Calculated properties

Q: What does optB88-vdW give for CaAsP (#6) (remark: doubtful: the cells may differ in a second way, such as a distortion that only some of them made, so their differences needn't come from the stated change)?
A: The mixing energy relative to CaAs2 and CaP2 in the P21/m structure is 20.11 meV per atom.